substitutional S on the Al site at the metastable variant of the Σ5 (310)[001] symmetric tilt grain boundary in θ-CuAl2, preferred segregation site, areal solute density 1/0.91 nm⁻²; r2SCAN meta-GGA; shortest S-Al distance from the solute 2.33 Å; shortest S-Cu distance from the solute 3.20 Å; Bader charge of the S solute -1.77 e; Voronoi volume of the S solute 18.6 Å³